| compound | symmetry | theory | density of states within about 0.2 eV of the Fermi energy [states/eV per atom] |
|---|---|---|---|
| rhombohedral PbSn | R-3m, no. 166 | SOGGA | 0.195 |